harmonic transition-state theory on optB88-vdW//rev-vdW-DF2 predicts that CH3CH2CH2* → CH3CHCH2* + H* on Al/Sc-terminated Al3Sc(111) (remark: the same calculation in rev-vdW-DF2 missed its lab check on barriers) has a log10 of the forward rate constant in s⁻¹ at 200 °C of 7.1, a log10 of the forward rate constant in s⁻¹ at 300 °C of 8.3, a log10 of the forward rate constant in s⁻¹ at 400 °C of 9.1 and a log10 of the reverse rate constant in s⁻¹ at 300 °C, per site at unit coverages of 7.9. r2SCAN + transition-state theory with r2SCAN vibrations predicts that Zr3Al (space group Pm-3m) (stoichiometric crystal) (remark: this method missed its lab check on diffusion in compounds; leaves out a mechanism that could be faster; a lower path may exist) has an activation energy for net-transport (not tracer) diffusion of Al at 300 °C of 3.94 eV, a lg D of Al at 100 °C, mass-transport diffusivity rather than tracer diffusivity, D in cm² s⁻¹ of -52.0, a lg D of Al at 300 °C, mass-transport diffusivity rather than tracer diffusivity, D in cm² s⁻¹ of -33.4, a lg D of Al at 400 °C, mass-transport diffusivity rather than tracer diffusivity, D in cm² s⁻¹ of -28.2, a diffusion prefactor D_0 for net transport of aluminum, not tracer of 20 cm²/s and an activation volume ΔV* of the net-transport diffusion coefficient of Al (not the tracer coefficient) of 0.64 atomic volumes.